Calculated properties

crystal & space group & functional & result \\
\hline
Hf$_{4}$Ir$_{3}$Pd & No. 6 & DFT-r2SCAN & mean Bader basin volume (Hf) 13.2 Å³; mean Bader basin volume (Ir) 23.7 Å³; mean Bader basin volume (Pd) 20.7 Å³ \\
CaPdIn$_{3}$ & No. 62 & DFT-r2SCAN & field gradient Vzz (Ca) 1.68 ×10²¹ V/m²; field gradient's asymmetry (Ca) 0.45; quadrupole coupling size (Ca) 1.66 MHz; highest NQR line (Ca) 0.349 MHz; field gradient Vzz (Pd) 0.87 ×10²¹ V/m²; field gradient's asymmetry (Pd) 0.28 \\